| Compound | System | Theory | Remark | ΔE relative to 0.25 TiO2 (rutile) + 0.75 SnO2 (rutile) [meV per formula unit] |
|---|---|---|---|---|
| superlattice built from repeated rutile TiO2/SnO2 (101) bilayers | repeating sequence of 1 then 3 cation planes, unstressed cell | HSE06 on r2SCAN+rVV10 geometries | not checked against measurements | 63.8 |